{"formula": "β-OsP4", "sg": "P-1, no. 2", "case": "(111) slab, P-terminated, with P and Os beneath", "xc": "DFT (r2SCAN)", "outer atoms move out from slab middle (P) [Å]": 0.04}
{"formula": "Sc3AlO", "sg": "Pm-3m", "case": "(110) surface, ending in half a plane of Sc over ScAlO", "xc": "DFT (r2SCAN)", "outer atoms move out from slab middle (Sc) [Å]": -0.24}
{"formula": "monoclinic Te8Zr5", "sg": "C2/m, no. 12", "case": "(20-1) slab, terminated by half a layer of Zr, with 4 Te beneath", "xc": "r²SCAN+rVV10", "outer atoms move out from slab middle (Zr) [Å]": -0.48}
{"formula": "monoclinic Al2Fe8Si", "sg": "C2/m, no. 12", "case": "(010) slab, Al2Fe8Si-terminated, with Al2Fe8Si beneath", "xc": "DFT (r2SCAN)", "outer atoms move out from slab middle (Al) [Å]": 0.08, "outer atoms move out from slab middle (Si) [Å]": -0.10}
{"formula": "orthorhombic In9Ni4Y11", "sg": "Cmmm, no. 65", "case": "(010) slab, terminated by 2 In, with 2 Y beneath", "xc": "DFT (r2SCAN)", "outer atoms move out from slab middle (In) [Å]": -0.08}
{"formula": "monoclinic MnO3Si", "sg": "C2/c, no. 15", "case": "(010) slab, MnO2-terminated, with Mn beneath", "xc": "r²SCAN+U", "outer atoms move out from slab middle (Mn) [Å]": -0.26, "outer atoms move out from slab middle (O) [Å]": -0.07}
{"formula": "silver subfluoride (Ag2F)", "sg": "P-3m1", "case": "(10-10) surface, ending in half a plane of F over Ag", "xc": "DFT (r2SCAN)", "outer atoms move out from slab middle (F) [Å]": -0.25}
{"formula": "monoclinic As2Se3", "sg": "P21/c, no. 14", "case": "(010) slab, Se-terminated, with Se and As beneath", "xc": "r²SCAN+rVV10", "outer atoms move out from slab middle (Se) [Å]": -0.04}
{"formula": "orthorhombic PdSiTi", "sg": "Pnma, no. 62", "case": "(001) slab, Ti-terminated, with Si beneath", "xc": "DFT (r2SCAN)", "outer atoms move out from slab middle (Ti) [Å]": -0.20}
{"formula": "trigonal Bi2CaSr2", "sg": "P-3m1, no. 164", "case": "(10-11) slab, Sr-terminated, with Bi beneath", "xc": "r²SCAN+rVV10", "outer atoms move out from slab middle (Sr) [Å]": -0.13}
{"formula": "tetragonal CaO4Se", "sg": "I41/a, no. 88", "case": "(112) slab, O-terminated, with O, O and O beneath", "xc": "DFT (r2SCAN)", "outer atoms move out from slab middle (O) [Å]": 0.13}
{"formula": "Heusler HfPd2Sn", "sg": "Fm-3m, no. 225", "case": "(111) slab, terminated by half a layer of Sn, with Pd beneath", "xc": "DFT (r2SCAN)", "outer atoms move out from slab middle (Sn) [Å]": -0.20}
{"formula": "Sc3Pt2Ga4", "sg": "C2/m", "case": "(31-3) surface, ending in Sc3Pt2Ga4 over Sc3Pt2Ga4", "xc": "DFT (r2SCAN)", "outer atoms move out from slab middle (Ga) [Å]": 0.19, "outer atoms move out from slab middle (Pt) [Å]": -0.16}
{"formula": "chalcopyrite BeSiAs2", "sg": "I-42d", "case": "(110) surface, ending in BeSiAs2 over BeSiAs2", "xc": "DFT (r2SCAN)", "outer atoms move out from slab middle (Be) [Å]": -0.43, "outer atoms move out from slab middle (Si) [Å]": -0.42}
{"formula": "trigonal GeSb4Te4", "sg": "P-3m1, no. 164", "case": "(10-11) slab, Te-terminated, with Sb and Te beneath", "xc": "r²SCAN+rVV10", "outer atoms move out from slab middle (Te) [Å]": 0.17}
{"formula": "AlB2-type BaGa2", "case": "(10-11) slab, Ga-terminated, with Ba beneath", "xc": "DFT (r2SCAN)", "outer atoms move out from slab middle (Ga) [Å]": -0.35}